When a Ga atom (in CH3Ga; bonded to C, and to 3 O of the surface) of the adsorbed product of the step O-H* + O-GaMe2* → (O)2GaMe* + CH4 (earlier: GaMe3 binds at O-H and loses Me as CH4) on a-InGaZnO$_{4}$ (6.9 OH/nm²) (surface concentration Γ = 0.86 nm⁻²) is calculated with PBEsol ΔSCF on r2SCAN+rVV10 geometries (remark: its lab check passed, but had no case like this; one small patch, and a learned potential made the glass; the surface is metastable, as it has a lower form; its calibration, in a metal, may not carry over; the product may have lower forms), the E$_{B}$(Ga 2p3/2) (adsorbate-free surface E$_{vac}$ = 0, calibrated to one experimental line) is 1121.94 eV.
We ran PBEsol ΔSCF on r2SCAN+rVV10 geometries on a surface Ga atom (bonded to 3 N, and to In of the adsorbate; 0.1 Å above the adsorbate-free surface's top heavy atom) beside reacted InMe3 (split into CH3In (on Ga and N), CH3 (on N) and CH3 (on Ga)) on clean GaN(10-10) (surface concentration Γ = 1.01 nm⁻²) (remark: its lab check passed, but had no case like this; its calibration, in a metal, may not carry over; other products may be lower) and found that its E$_{B}$(Ga 2p3/2) (adsorbate-free surface E$_{vac}$ = 0, calibrated to one experimental line) is 1121.75 eV.